Calculated properties

Calculations on H interstitial in amorphous In-Ga-Zn-O (In:Ga:Zn = 5:1:6) (q = -1, H–In = 1.85 Å, H–Zn = 1.91 Å, nearest O at 2.56 Å from H) with r²SCAN (remark: a learned potential made the glass; this method's wavenumbers just missed their lab check) yield an ω_max of H (harmonic) of 1405 cm-1 and a Bader net charge on hydrogen of -0.45 e.
With r²SCAN, we obtain for H interstitial in amorphous In-Sn-Zn-O (In:Sn:Zn = 3:1:2) (q = -1, H–Zn = 1.65 Å, H–Sn = 1.76 Å, nearest O at 2.37 Å from H) (remark: a learned potential made the glass; this method's wavenumbers just missed their lab check) an ω_max of H (harmonic) of 1974 cm-1 and a Bader net charge on hydrogen of -0.41 e.
With r²SCAN, we obtain for V_O + 1H defect complex in low-density a-InGaZnO4, ρ = 4.75 g cm⁻³ (q = -1, H–Ga = 1.65 Å, H–In = 1.96 Å, nearest O at 2.78 Å from H) (remark: a learned potential made the glass; this method's wavenumbers just missed their lab check) an ω_max of H (harmonic) of 1584 cm-1 and a Bader net charge on hydrogen of -0.45 e.
Calculations on H_O (one H on an O site) in amorphous In-Ga-Zn oxide with In:Ga:Zn = 1:3:2 (q = -1, H–Zn = 1.57 Å, H–Ga = 1.94 Å, nearest O at 2.48 Å from H) with r²SCAN (remark: a learned potential made the glass; this method's wavenumbers just missed their lab check) yield an ω_max of H (harmonic) of 1725 cm-1 and a Bader net charge on hydrogen of -0.44 e.
With r²SCAN, we obtain for H interstitial in amorphous In-Ga-Zn-O (In:Ga:Zn = 2:1:2) (q = -1, H–Zn = 1.67 Å, H–In = 1.96 Å, nearest O at 2.51 Å from H) (remark: a learned potential made the glass; this method's wavenumbers just missed their lab check) an ω_max of H (harmonic) of 1515 cm-1 and a Bader net charge on hydrogen of -0.47 e.
Calculations on a substitutional H on an O site in amorphous indium zinc oxide (In/Zn = 1/3) (Zn–H–Zn bridge in charge state -1, bonds of 1.58 and 2.07 Å, min. H···O separation 2.47 Å) with r²SCAN (remark: a learned potential made the glass; this method's wavenumbers just missed their lab check) yield an ω_max of H (harmonic) of 1674 cm-1 and a Bader net charge on hydrogen of -0.42 e.
Calculations on H interstitial in amorphous In-Ga-Zn-O (In:Ga:Zn = 2:1:1) (In–H–In bridge in charge state -1, bonds of 1.95 and 1.95 Å, min. H···O separation 2.73 Å) with r²SCAN (remark: a learned potential made the glass; this method's wavenumbers just missed their lab check) yield an ω_max of H (harmonic) of 1418 cm-1 and a Bader net charge on hydrogen of -0.48 e.
With r²SCAN, we obtain for an O vacancy holding one H in amorphous In-Zn oxide (In:Zn = 2:1) (charge +1, with H bonded to In at 1.81 Å, In at 2.12 Å, and 2.76 Å from the nearest O) (remark: a learned potential made the glass; this method's wavenumbers just missed their lab check) an ω_max of H (harmonic) of 1489 cm-1 and a Bader net charge on hydrogen of -0.41 e.
Calculations on H_O (one H on an O site) in amorphous In-Ga-Zn oxide with In:Ga:Zn = 2:1:3 (In–H–In bridge in charge state +1, bonds of 1.95 and 1.98 Å, min. H···O separation 2.59 Å) with r²SCAN (remark: a learned potential made the glass; this method's wavenumbers just missed their lab check) yield an ω_max of H (harmonic) of 1400 cm-1 and a Bader net charge on hydrogen of -0.49 e.
With r²SCAN, we obtain for interstitial H in amorphous In-Zn oxide (In:Zn = 1:2) (charge -1, with H bonded to Zn at 1.82 Å, In at 1.96 Å, and 2.61 Å from the nearest O) (remark: a learned potential made the glass; this method's wavenumbers just missed their lab check) an ω_max of H (harmonic) of 1248 cm-1 and a Bader net charge on hydrogen of -0.47 e.
Calculations on an O vacancy holding one H in amorphous Ga-Zn oxide (Ga:Zn = 1:2) (charge -1, with H bonded to Ga at 1.68 Å, Zn at 1.71 Å, and 2.71 Å from the nearest O) with r²SCAN (remark: a learned potential made the glass; this method's wavenumbers just missed their lab check) yield an ω_max of H (harmonic) of 1665 cm-1 and a Bader net charge on hydrogen of -0.46 e.
With r²SCAN, we obtain for a-In-Ga-O (In:Ga = 1:1) containing an H_i defect (q = -1, H–Ga = 1.65 Å, H–In = 2.30 Å, nearest O at 2.25 Å from H) (remark: a learned potential made the glass; this method's wavenumbers just missed their lab check) an ω_max of H (harmonic) of 1672 cm-1 and a Bader net charge on hydrogen of -0.50 e.
Calculations on an O vacancy holding one H in amorphous In-Ga-Zn oxide (In:Ga:Zn = 3:2:1) (charge -1, with H bonded to In at 1.71 Å, and 2.51 Å from the nearest O) with r²SCAN (remark: a learned potential made the glass; this method's wavenumbers just missed their lab check) yield an ω_max of H (harmonic) of 1775 cm-1 and a Bader net charge on hydrogen of -0.34 e.
Calculations on H_O (one H on an O site) in amorphous In-Ga-Zn oxide with In:Ga:Zn = 4:2:3 (q = -1, H–Ga = 1.68 Å, H–In = 1.94 Å, nearest O at 2.56 Å from H) with r²SCAN (remark: a learned potential made the glass; this method's wavenumbers just missed their lab check) yield an ω_max of H (harmonic) of 1588 cm-1 and a Bader net charge on hydrogen of -0.47 e.
Calculations on a substitutional H on an O site in amorphous gallium zinc oxide (Ga/Zn = 1/1) (q = +1, H–Ga = 1.66 Å, H–Zn = 1.71 Å, nearest O at 2.83 Å from H) with r²SCAN (remark: a learned potential made the glass; this method's wavenumbers just missed their lab check) yield an ω_max of H (harmonic) of 1640 cm-1 and a Bader net charge on hydrogen of -0.42 e.
Calculations on an O vacancy holding one H in amorphous In-Ga-Zn oxide (In:Ga:Zn = 1:1:2) (charge -1, with H bonded to Zn at 1.64 Å, Ga at 2.02 Å, and 2.39 Å from the nearest O) with r²SCAN (remark: a learned potential made the glass; this method's wavenumbers just missed their lab check) yield an ω_max of H (harmonic) of 1600 cm-1 and a Bader net charge on hydrogen of -0.49 e.
With r²SCAN, we obtain for an O vacancy holding one H in amorphous In2O3 (charge -1, with H bonded to In at 1.87 Å, and 2.53 Å from the nearest O) (remark: a learned potential made the glass; this method's wavenumbers just missed their lab check) an ω_max of H (harmonic) of 1302 cm-1 and a Bader net charge on hydrogen of -0.49 e.
Calculations on H_O (one H on an O site) in amorphous In-Ga-Zn oxide with In:Ga:Zn = 3:1:1 (charge state +1, H–In bond lengths 2.02, 2.04 and 2.33 Å, nearest H–O distance 2.53 Å) with r²SCAN (remark: a learned potential made the glass; this method's wavenumbers just missed their lab check) yield an ω_max of H (harmonic) of 1088 cm-1 and a Bader net charge on hydrogen of -0.49 e.
Calculations on a-Ga-Zn-O (Ga:Zn = 5:1) containing an H_i defect (Ga–H configuration (1.54 Å), 2.56 Å between H and the closest O, charge state q = -1) with r²SCAN (remark: a learned potential made the glass; this method's wavenumbers just missed their lab check) yield an ω_max of H (harmonic) of 1997 cm-1 and a Bader net charge on hydrogen of -0.38 e.
With r²SCAN, we obtain for interstitial H in amorphous In-Ga-Zn oxide (In:Ga:Zn = 2:2:1) (charge -1, with H bonded to In at 1.82 Å, In at 2.06 Å, and 2.54 Å from the nearest O) (remark: a learned potential made the glass; this method's wavenumbers just missed their lab check) an ω_max of H (harmonic) of 1458 cm-1 and a Bader net charge on hydrogen of -0.40 e.
Calculations on one H substituting for O in amorphous Ga2O3 (Ga–H configuration (1.51 Å), 2.29 Å between H and the closest O, charge state q = +1) with r²SCAN (remark: a learned potential made the glass; this method's wavenumbers just missed their lab check) yield an ω_max of H (harmonic) of 2177 cm-1 and a Bader net charge on hydrogen of -0.29 e.
With r²SCAN, we obtain for an O vacancy holding one H in amorphous In-Ga-Zn oxide (In:Ga:Zn = 4:1:1) (charge +1, with H bonded to Ga at 1.65 Å, In at 2.09 Å, and 2.64 Å from the nearest O) (remark: a learned potential made the glass; this method's wavenumbers just missed their lab check) an ω_max of H (harmonic) of 1566 cm-1 and a Bader net charge on hydrogen of -0.48 e.
Calculations on H_O (one H on an O site) in amorphous In-Ga-Zn oxide with In:Ga:Zn = 2:3:1 (q = +1, H–Ga = 1.74 Å, H–In = 1.92 Å, nearest O at 2.59 Å from H) with r²SCAN (remark: a learned potential made the glass; this method's wavenumbers just missed their lab check) yield an ω_max of H (harmonic) of 1365 cm-1 and a Bader net charge on hydrogen of -0.48 e.
With r²SCAN, we obtain for a-Ga-Zn-O (Ga:Zn = 1:5) containing an H_i defect (charge -1, with H bonded to Zn at 1.69 Å, Ga at 1.78 Å, Zn at 2.24 Å, and 2.51 Å from the nearest O) (remark: a learned potential made the glass; this method's wavenumbers just missed their lab check) an ω_max of H (harmonic) of 1491 cm-1 and a Bader net charge on hydrogen of -0.47 e.
With r²SCAN, we obtain for a substitutional H on an O site in amorphous indium zinc oxide (In/Zn = 5/1) (In–H–In bridge in charge state +1, bonds of 1.78 and 2.29 Å, min. H···O separation 2.63 Å) (remark: a learned potential made the glass; this method's wavenumbers just missed their lab check) an ω_max of H (harmonic) of 1547 cm-1 and a Bader net charge on hydrogen of -0.44 e.
Calculations on H_O (one H on an O site) in amorphous In-Ga-Zn oxide with In:Ga:Zn = 10:1:1 (In–H–In bridge in charge state +1, bonds of 1.92 and 2.15 Å, min. H···O separation 2.70 Å) with r²SCAN (remark: a learned potential made the glass; this method's wavenumbers just missed their lab check) yield an ω_max of H (harmonic) of 1183 cm-1 and a Bader net charge on hydrogen of -0.47 e.
With r²SCAN, we obtain for interstitial H in amorphous In-Ga-Zn oxide (In:Ga:Zn = 1:3:6) (charge -1, with H bonded to Zn at 1.69 Å, Ga at 1.74 Å, and 2.45 Å from the nearest O) (remark: a learned potential made the glass; this method's wavenumbers just missed their lab check) an ω_max of H (harmonic) of 1468 cm-1 and a Bader net charge on hydrogen of -0.46 e.
Calculations on an O vacancy holding one H in amorphous In-Ga oxide (In:Ga = 2:1) (charge -1, with H bonded to Ga at 1.67 Å, In at 2.07 Å, and 2.36 Å from the nearest O) with r²SCAN (remark: a learned potential made the glass; this method's wavenumbers just missed their lab check) yield an ω_max of H (harmonic) of 1484 cm-1 and a Bader net charge on hydrogen of -0.51 e.
Calculations on H_O (one H on an O site) in amorphous In-Ga-Zn oxide with In:Ga:Zn = 1:2:1 (Ga–H–Ga bridge in charge state -1, bonds of 1.65 and 1.80 Å, min. H···O separation 2.61 Å) with r²SCAN (remark: a learned potential made the glass; this method's wavenumbers just missed their lab check) yield an ω_max of H (harmonic) of 1639 cm-1 and a Bader net charge on hydrogen of -0.46 e.
Calculations on a substitutional H on an O site in amorphous indium gallium oxide (In/Ga = 1/5) (Ga–H–Ga bridge in charge state +1, bonds of 1.67 and 1.76 Å, min. H···O separation 2.59 Å) with r²SCAN (remark: a learned potential made the glass; this method's wavenumbers just missed their lab check) yield an ω_max of H (harmonic) of 1596 cm-1 and a Bader net charge on hydrogen of -0.45 e.
Calculations on H interstitial in amorphous In-Ga-Sn-O (In:Ga:Sn = 4:1:1) (In–H–In bridge in charge state -1, bonds of 1.88 and 1.97 Å, min. H···O separation 2.50 Å) with r²SCAN (remark: a learned potential made the glass; this method's wavenumbers just missed their lab check) yield an ω_max of H (harmonic) of 1279 cm-1 and a Bader net charge on hydrogen of -0.40 e.
With r²SCAN, we obtain for an O vacancy holding one H in amorphous In-Ga oxide (In:Ga = 1:2) (charge +1, with H bonded to Ga at 1.70 Å, Ga at 1.90 Å, In at 2.38 Å, and 2.43 Å from the nearest O) (remark: a learned potential made the glass; this method's wavenumbers just missed their lab check) an ω_max of H (harmonic) of 1583 cm-1 and a Bader net charge on hydrogen of -0.51 e.